First-principles data

formula	space group	method	result
rubidium niobium bromide (Rb₃Nb₂Br₉)	#194	DFT-HSE06	calculated least direct gap 1.19 eV
intermetallic CaIrPtGa₂	#129	DFT-r2SCAN	absorption of a small sphere in water (400 to 700 nm) 20 μm²/μm³; absorption of a small sphere in water (700 to 1350 nm) 4.4 μm²/μm³
nickel copper silicide (Ni₄Cu₃Si)	#139	DFT-r2SCAN	permittivity at 633 nm (ε1) -9.5; permittivity at 633 nm (ε2) 18
cesium chromium thorium oxide (CsCr₂ThO₈)	#2	r2SCAN+U	mean Bader basin volume (Cs) 36.9 Å³; mean Bader basin volume (Cr) 7.7 Å³; mean Bader basin volume (Th) 19.1 Å³; mean Bader basin volume (O) 19.2 Å³
intermetallic La₆Mg₅In	#65	DFT-r2SCAN	reflectance (450 nm) 58 %; reflectance (550 nm) 56 %; reflectance (633 nm) 61 %; reflectance (650 nm) 61 %
C₂₄H₂₄MnN₆O₄	#2	r2SCAN+rVV10	mean Bader basin volume (N) 13.7 Å³; mean Bader basin volume (H) 6.0 Å³; mean Bader basin volume (Mn) 10.1 Å³; mean Bader basin volume (C) 9.1 Å³; mean Bader basin volume (O) 15.0 Å³
Ti₃Br₇Cl	#8	r2SCAN+U+rVV10	magnetisation 0.16 T
LaCu2P2	I4/mmm	DFT-r2SCAN	elastic constant (C11) 209 GPa; elastic constant (C12) 43.7 GPa; elastic constant (C13) 79.1 GPa; elastic constant (C33) 123 GPa; elastic constant (C44) 35.9 GPa; elastic constant (C66) 48.4 GPa
C8H24FeGe4N2S10	I-4	r2SCAN+rVV10	mean Bader basin volume (N) 7.2 Å³; mean Bader basin volume (H) 5.9 Å³; mean Bader basin volume (Fe) 13.7 Å³; mean Bader basin volume (Ge) 13.1 Å³; mean Bader basin volume (C) 8.8 Å³; mean Bader basin volume (S) 32.9 Å³
vanadium tungsten carbide (VWC)	#156	DFT-r2SCAN	unscreened plasma energy of free electrons 5.50 eV; least unscreened plasma energy over polarisations 5.21 eV; lowest plasmon 23.61 eV; sunlight absorbed by an opaque piece 42 %; daylight through a 10 nm film 23 %; width of hyperbolic range 0.00 eV
NbRhIrIn	I-4m2	DFT-r2SCAN	states at Fermi level with spin-orbit coupling 0.34 per eV per atom
TlCu2MnS4	I-42m	DFT-r2SCAN	mean Bader basin volume (Tl) 23.3 Å³; mean Bader basin volume (Cu) 13.6 Å³; mean Bader basin volume (Mn) 13.3 Å³; mean Bader basin volume (S) 25.0 Å³
strontium platinum germanide (Sr₃Pt₂Ge₄)	#12	DFT-r2SCAN	reflectance (450 nm) 42 %; reflectance (550 nm) 44 %; reflectance (633 nm) 48 %; reflectance (650 nm) 49 %
calcium copper germanide (Ca₃CuGe₃)	#12	DFT-r2SCAN	mean interband ε2 from 800 to 2500 nm 9.8
intermetallic Mg₂Ag₂Au₅	#2	DFT-r2SCAN	field gradient Vzz (Mg) 0.33 ×10²¹ V/m²; field gradient's asymmetry (Mg) 0.38; quadrupole coupling size (Mg) 1.59 MHz; highest NQR line (Mg) 0.465 MHz; field gradient Vzz (Ag) -2.82 ×10²¹ V/m²; field gradient's asymmetry (Ag) 0.40
intermetallic Mn₂Pd₅Zn	#55	DFT-r2SCAN	quadrupole coupling size (Zn) 6.40 MHz; highest NQR line (Zn) 1.89 MHz
cesium silver telluride (CsAgTe)	#187	r2SCAN+rVV10	calculated least direct gap 1.01 eV; calculated band gap with spin-orbit coupling 0.74 eV
intermetallic TaWCr₄	#216	DFT-r2SCAN	log moment slope with log volume 13.3; hydrostatic bulk modulus 275 GPa
thallium uranium neptunium telluride (Tl₃U₂NpTe₆)	#12	r2SCAN+rVV10	electron density of states mass 1.9 m_e; effective density of conduction states at 300 K 6.6e+19 per cm³; distance to the next conduction band of its spin 0.11 eV; hole mass 0.71 m_e; hole density of states mass 2.5 m_e; effective density of valence states at 300 K 9.8e+19 per cm³
SnCuAsS₄	#74	DFT-r2SCAN	elastic constant (C44) 44.0 GPa; elastic constant (C55) 37.4 GPa; elastic constant (C66) 26.4 GPa
intermetallic Sr₂Pt₄Al₃Sn	#115	DFT-r2SCAN	unscreened plasma energy of free electrons 4.72 eV; least unscreened plasma energy over polarisations 3.10 eV; lowest plasmon 13.06 eV; plasmonic quality −ε1/ε2 at 633 nm 0.66; sunlight absorbed by an opaque piece 32 %; daylight through a 10 nm film 30 %
CuB2S4O16	P-1	DFT-r2SCAN	electrons per atom (filled shells, O 2p) 4.8; band centre from the valence band top (filled shells, O 2p) -3.70 eV
CaGeSeO₆	#149	DFT-r2SCAN	mean electron mass 0.62 m_e
HoOsB2	Pnma	DFT-r2SCAN	volume 12.3 Å³/atom